Calculated properties

fcc Cu(100) under a thin melt-quenched Ru layer, layer of 30 atoms per nm², mean of 2 samples, 102 Å² surface cell by r2SCAN (remark: a learned potential made the layer) -> mean Cu-Ru bond length between added atoms and the substrate 2.75 Å